Computed values

Q: What does one-shot HSE06 on r2SCAN+rVV10 orbitals and geometries give for a slab model of the tetragonal ZrO2 (101) surface (P42/nmc, free-standing, 3 cation layers) (indexed on a 3.6 × 3.6 × 5.2 Å cell, with 4 × (O replaced by 2 F) on each face per 45 Å² cell) (remark: this method missed its lab check; it may have no barrier to the lower form; only metastable; the k-mesh can miss a band edge)?
A: The IE from the bulk valence band edge (two-face mean) is 11.00 eV.

Q: What does r2SCAN+rVV10 give for an unsupported 8-cation-layer (101) slab cleaved from ferroelectric o-Hf0.5Zr0.5O2 (Pca21) (polar axis c, Hf and Zr in alternate planes, at +3% biaxial strain, with 1 × (OH⁻ added on the positive face and H⁺ added on the negative face) per 39 Å² cell) (remark: the same calculation in HSE06 missed its lab check; sensitive to the arrangement of H; the k-mesh can miss a band edge)?
A: The ionisation energy from the bulk band edge (polarisation's positive face) is 7.48 eV and the ionisation energy from the bulk band edge (polarisation's negative face) is 5.82 eV.

Task: estimate the one-shot HSE06 on r2SCAN+rVV10 orbitals and geometries result for a free-standing HfO2 slab (parent phase: monoclinic P21/c, orientation: (100), cation layers: 6) (1×2 cell, bare) (remark: not checked against measurements; the k-mesh can miss a band edge).
Answer: two-surface average ionization energy (IE) 8.30 eV, electron affinity averaged over both surfaces 2.92 eV and theoretical energy gap (counting any surface states) 5.38 eV